Computed values

| formula | space group | functional | remark | enthalpy of formation [eV atom⁻¹] |
|---|---|---|---|---|
| MgNiAgIn | F-43m | MACE-MPA-0 (machine-learned potential) | - | -0.13 |
| W4Mo3 | R3m | MACE-MPA-0 (machine-learned potential) | - | 0.00 |
| As1 Cd1 Se1 Y1 | No. 160 | RPA@r2SCAN | - | -0.94 |
| FrRbAg2Te2 | P-3m1 | GGA-PBEsol | - | -0.60 |
| Li2ZnSi | F-43m | GGA-PBEsol | - | -0.28 |
| intermetallic La<sub>2</sub>AgPt<sub>5</sub>Al<sub>4</sub> | No. 65 | GGA-PBEsol | - | -0.95 |
| Ca2O6RuSc | Fm-3m | r²SCAN | not the ground state | -2.65 |
| intermetallic Co<sub>2</sub>NiIn<sub>2</sub> | No. 160 | AM05 | doubtful: it includes the strain energy of another functional's geometry | 0.19 |
| S7 Se1 Sn1 W3 | No. 156 | BEEF-vdW | - | -0.54 |
| intermetallic Au<sub>3</sub>Cd | No. 221 | MACE-MPA-0 (machine-learned potential) | - | -0.13 |
| MgZrAg | P4/nmm | AM05 | - | -0.15 |
| Li2ZnIn2Se4S | Cm | r²SCAN | - | -1.02 |